Calculated properties

LaInS3 (space group P21/m)
functional: DFT-r2SCAN
energy above hull (E_hull): 45 meV/atom
E_coh: 4.65 eV/atom
calculated density: 4.85 g/cm³
experiment: LaInS3 (orthorhombic, Pbam): density 4.65 g/cm³ (directly measured density)